DFT results

Pt(111)/Pca2_1-Hf₀.₅Zr₀.₅O₂(111)/Pt(111) junction in short circuit, 6 cation planes thick, ordered alloy, fcc Pt strained to fit the film, abrupt single-domain model, polarization counted from cubic fluorite, with 1/2 N added for each outermost cation at its top interface, polarized toward the top interface, at the interface that the polarization points away from by r2SCAN+rVV10 (remark: not checked against measurements; an electrode reconstructed) → interfacial O–Pt contact density (O in the film, Pt in the electrode) 6.6 per nm², shortest contact distance between film O and electrode Pt atoms 2.01 angstrom, mean separation of film O and electrode Pt atoms in contact across the interface 2.11 angstrom, interfacial Hf–Pt contact density (Hf in the film, Pt in the electrode) 13.3 per nm², shortest contact distance between film Hf and electrode Pt atoms 3.06 angstrom, mean separation of film Hf and electrode Pt atoms in contact across the interface 3.45 angstrom